First-principles data

Sn2GeSi (P-4m2), at 1.5 GPa by PBE+D3 → softest optical mode frequency at q = 0 (negative if unstable) 53.02 cm^-1
La<sub>2</sub>ScO<sub>2</sub> (I4/mmm) by SevenNet-l3i5 (machine-learned potential) → softest optical mode frequency at q = 0 (negative if unstable) -71.83 cm^-1
In2PSb (P4/mmm) by PET-MAD-S 1.6 (machine-learned potential) → softest optical mode frequency at q = 0 (negative if unstable) -59.79 cm^-1
CsLiCrO4 (F-43m), -1.5% biaxial strain in the (111) plane by PET-MAD-S 1.6 (machine-learned potential) → softest optical mode frequency at q = 0 (negative if unstable) -59.89 cm^-1
Pd<sub>3</sub>Al (Pm-3m), lattice fixed to that of Ni<sub>3</sub>Al by r2SCAN → softest optical mode frequency at q = 0 (negative if unstable) 223.2 cm^-1
L12 TiPd<sub>3</sub> by PBEsol → softest optical mode frequency at q = 0 (negative if unstable) 143.5 cm^-1
KLaTi<sub>2</sub>Se<sub>6</sub> (P4/mmm) by PET-OMat-S (machine-learned potential) → softest optical mode frequency at q = 0 (negative if unstable) -146.5 cm^-1
calcium metaniobate (CaNb<sub>2</sub>O<sub>6</sub>) (R3) by MACE-MPA-0 (machine-learned potential) → softest optical mode frequency at q = 0 (negative if unstable) -76.72 cm^-1
BaPbSn2O6 (Amm2) by PBE → softest optical mode frequency at q = 0 (negative if unstable) -34.65 cm^-1, direction-averaged optical dielectric constant 5.456, static refractive index n(0) averaged over directions 2.336
Be3ZnSSe3 (R3m) by PBE → softest optical mode frequency at q = 0 (negative if unstable) 108.5 cm^-1, direction-averaged optical dielectric constant 6.090, static refractive index n(0) averaged over directions 2.468, refractive index difference n<sub>e</sub> − n<sub>o</sub> -0.010
In<sub>2</sub>FeF<sub>4</sub> (I4/mmm) by PET-OMat-S (machine-learned potential) (remark: doubtful: it relaxed to a cell whose proportions differ from the given one's by over 8%) → softest optical mode frequency at q = 0 (negative if unstable) -46.96 cm^-1
MgZnSSe (P3m1), +1.5% biaxial strain in the (0001) plane by PBE → softest optical mode frequency at q = 0 (negative if unstable) 58.56 cm^-1
hcp copper, biaxial ε<sub>∥</sub> = -2%, (0001) plane by PET-OMAD-S (machine-learned potential) → softest optical mode frequency at q = 0 (negative if unstable) 97.86 cm^-1
copper(I) gallium oxide (CuGaO<sub>2</sub>) (P4/mmm) by MACE-MPA-0 (machine-learned potential) → softest optical mode frequency at q = 0 (negative if unstable) -213.3 cm^-1
SnCdSeTe (Pm) by LDA → softest optical mode frequency at q = 0 (negative if unstable) 30.96 cm^-1
Mg<sub>6</sub>HgTe<sub>7</sub> (R3m) by PET-OMAD-S (machine-learned potential) → softest optical mode frequency at q = 0 (negative if unstable) 12.62 cm^-1